Computed values

Within r2SCAN, Ca2 Cu6 Ge5 [#139] is found to have a worst-axis ρ0λ of 19.0 ×10⁻¹⁶ Ω m².
As2 Se2 Te1 [#160] was studied in r²SCAN+rVV10, where its shear modulus G equals 22.3 GPa, its Young's modulus equals 56.3 GPa, its Poisson's ratio ν equals 0.26, its volumetric mass density equals 5.84 g/cc, its bulk modulus −V(∂P/∂V) equals 34.9 GPa and its universal anisotropy index (5G_V/GR + KV/KR − 6) equals 1.7.
Within r2SCAN, Ga4 Hf3 Zn2 [#12] (remark: metallic, and in good metals electrons carry most of the heat) is found to have a ratio of bulk to shear moduli (K/G) of 1.58, a longitudinal sound velocity of 4.74 km/s, a sound velocity vT (shear mode) of 2.77 km/s, a mean acoustic wave velocity of 3.08 km/s, a Debye temperature of 358 K and a minimum lattice thermal conductivity of 0.88 W/m·K.
B2 SmZn was studied in r2SCAN, where its mean Bader effective charge QB of Sm equals 1.19 e and its mean Bader effective charge QB of Zn equals -1.19 e.
Within r2SCAN, Cu1 Hf1 Rh1 Zr1 [#38] is found to have an ε2 at 0.5 eV excluding the intraband (Drude) term of 93, an ε2 at 0.75 eV excluding the intraband (Drude) term of 60, an ε2 at 1 eV excluding the intraband (Drude) term of 41, an ε2 at 1.25 eV excluding the intraband (Drude) term of 37, an ε2 at 1.5 eV excluding the intraband (Drude) term of 28 and an ε2 at 2 eV excluding the intraband (Drude) term of 17.
Within r2SCAN, Na6 Np1 O6 [#148] is found to have a m*_DOS (electrons) of 9.4 m₀, a conduction band effective density of states Nc at 300 K of 7.2e+20 per cm³, a separation between the lowest conduction band and the next one of the same spin of 0.00 eV, an energy of the opposite-spin conduction band minimum above the CBM of 0.13 eV, a hole density-of-states effective mass of 32 m₀ and a VB effective density of states at 300 K of 4.5e+21 per cm³.
Within r2SCAN, Ho2 O4 Se1 Si1 [#57] is found to have a ⟨V_Bader⟩(Ho) of 13.4 Å³, a ⟨V_Bader⟩(Si) of 2.7 Å³, a ⟨V_Bader⟩(O) of 12.8 Å³ and a ⟨V_Bader⟩(Se) of 29.4 Å³.
Within r²SCAN+U, PbUCl6 [P-31c] is found to have an effective mass of conduction electrons within the a–b plane of 14 m₀ and an electron effective mass me* along the c direction of 8.5 m₀.
O4 P1 V1 [#9] was studied in r²SCAN+U, where its ⟨V_Bader⟩(V) equals 8.0 Å³, its ⟨V_Bader⟩(P) equals 2.7 Å³ and its ⟨V_Bader⟩(O) equals 12.3 Å³.
Within r2SCAN, YSc2Au4Zn [R-3m] is found to have a Zn 3d orbital occupancy per atom of 10 and a mean energy of the filled zinc 3d states measured from the Fermi level of -7.52 eV.
Within r2SCAN, S3 U1 Zr1 [#62] is found to have a Fermi-level DOS including spin-orbit effects of 0.46 per eV per atom.
Within r2SCAN, Ti6PdGe [Pm-3] is found to have a bulk modulus −V(∂P/∂V) of 135 GPa.
Within r²SCAN+rVV10, Bi1 La3 Rb4 Se8 [#166] is found to have a C11 of 70.1 GPa, a C12 of 21.2 GPa, a C13 of 23.6 GPa, a C33 of 55.7 GPa, a C44 of 23.5 GPa and a C14 of -10.0 GPa.
Sr8Rh3RuO16 [I-4] was studied in r2SCAN, where its Ru magnetic moment equals 1.39 μB.
NaClO4·2H2O [#2] was studied in r2SCAN, where its Eg (r2SCAN, no SOC) equals 6.32 eV.
Within r²SCAN+rVV10, YC [C2/m] is found to have an unscreened plasma frequency of 2.96 eV, an rms electron group velocity at EF of 3.55 ×10⁵ m/s, a ρ0λ product of 21.3 ×10⁻¹⁶ Ω m², a lowest free-carrier plasma energy of 2.73 eV, a ħω_p (max) of 3.07 eV and a product of bulk resistivity and mean free path (ρ0λ) along the optimal axis of 19.5 ×10⁻¹⁶ Ω m².
Ca2 Ge3 Mg1 Zn4 [#115] was studied in r2SCAN, where its electric field gradient (EFG) Vzz at calcium nuclei equals -1.31 ×10²¹ V/m², its electric field gradient asymmetry η at the calcium nucleus equals 0.87, its size of the Ca NMR quadrupolar coupling CQ equals 1.30 MHz, its highest-frequency Ca NQR line equals 0.255 MHz, its electric field gradient (EFG) Vzz at magnesium nuclei equals -1.66 ×10²¹ V/m² and its electric field gradient asymmetry η at the magnesium nucleus equals 0.00.
Al1 Ga4 La5 [#123] was studied in r2SCAN, where its abs. cross section per particle volume (small sphere in water, 400–700 nm) equals 15 μm²/μm³ and its abs. cross section per particle volume (small sphere in water, 700–1350 nm) equals 3.2 μm²/μm³.
Within r²SCAN+U, Ag2 Mn1 O6 Pu1 [#2] is found to have an electric field gradient (EFG) Vzz at silver nuclei of 5.95 ×10²¹ V/m², an electric field gradient asymmetry η at the silver nucleus of 0.73, an electric field gradient (EFG) Vzz at manganese nuclei of 1.29 ×10²¹ V/m², an electric field gradient asymmetry η at the manganese nucleus of 0.04, a size of the Mn NMR quadrupolar coupling CQ of 10.3 MHz and a highest-frequency Mn NQR line of 3.08 MHz.
Fe2 I8 K1 [#12] was studied in r²SCAN+U+rVV10, where its K 3p orbital occupancy per atom equals 6.0, its occupied K 3p band center relative to the valence band maximum equals -12.87 eV, its Fe 3d orbital occupancy per atom equals 6.2, its occupied Fe 3d band center relative to the valence band maximum equals -5.34 eV, its I 5p orbital occupancy per atom equals 5.4 and its occupied I 5p band center relative to the valence band maximum equals -1.41 eV.
AuCdSb [F-43m] was studied in r2SCAN, where its Au 5d partial density of states at the Fermi level per eV per Au atom equals 0.090, its Cd 4d partial density of states at the Fermi level per eV per Cd atom equals 0.003, its Sb 5s partial density of states at the Fermi level per eV per Sb atom equals 0.028 and its Sb 5p partial density of states at the Fermi level per eV per Sb atom equals 0.35.
CrFe5 [Cmmm] was studied in r2SCAN, where its ⟨V_Bader⟩(Cr) equals 11.2 Å³ and its ⟨V_Bader⟩(Fe) equals 11.9 Å³.
Within r2SCAN, Nb5Si2As [I4/mcm] is found to have a shortest Si–Si distance of 2.42 Å, a dNN(Nb–Si) of 2.59 Å and a dNN(Nb–As) of 2.75 Å.
Within r²SCAN+rVV10, Ag1 Au1 Sb4 [#14] is found to have a color coordinate L* of 84, a CIE a* of 1, a b* value of -2 and a CIELAB chroma C* of 2.